DFT results

- Hf16Ti16C32O (space group R3m), no spin: r²SCAN mass per unit volume 9.08 g/cc, cohesive energy per atom 7.45 eV/atom, N(EF) 0.151 per eV per atom
- Mg2BiO4 (space group C2/m): HSE06 calculated direct band gap 1.49 eV
- Zr2CdN (space group Cmcm): r²SCAN modulus of elasticity in shear 81 GPa, Young's modulus 203 GPa
- CdMg2O3 (space group P-3m1): r²SCAN volume per atom 10.5 Å3/atom
- W2CuYBa4O12 (space group R-3m), element: O: r²SCAN formation energy of a surface O vacancy 4.54 eV
- Y3SbO7 (space group Cmcm): a search for surface states (r2SCAN) calculated extent of unoccupied surface states into the band gap 0.76 eV, calculated extension of filled surface states into the gap from the valence band edge 0.19 eV, calculated portion of the bandgap spanned by surface states 0.95 eV
- TlCu72Si23 (space group P-6m2), non-spin-polarized: r²SCAN ΔHf -0.04 eV/atom
- Nb2HfC2 (space group R-3m), (0001) surface, slab: large: r²SCAN r²SCAN ΔE_ads(O) -2.496 eV
- V4SiC2 (space group P63/mmc): r²SCAN ΔHf -0.52 eV/atom
- KYP2O7 (potassium yttrium diphosphate) (space group C2/c): r²SCAN volume per atom 14.7 Å3/atom
- Pd4Au3Al (space group C2/m), (112) surface: RPBE (remark: on (112), next to Pd, at a higher saddle than the lowest, with the bond at 1.34 Å) ETS for O2 dissociation in RPBE -0.12 eV
- NiHfGe (space group Pnma): r²SCAN ΔHf -0.77 eV/atom
- OsV (space group Pm-3m): r²SCAN volume per atom 13.6 Å3/atom
- Zn16CuTl15Li16S32 (space group P1), non-spin-polarized: r2SCANh ΔHf -0.95 eV/atom
- CaRh2O4 (space group Pnma): HSE06 HSE06 minimum same-k energy spacing from the lowest conduction band to the next near the conduction band minimum (up to 5 eV) 0.37 eV
- YP5 (yttrium pentaphosphide) (space group P21/m): r²SCAN ΔHf -0.65 eV/atom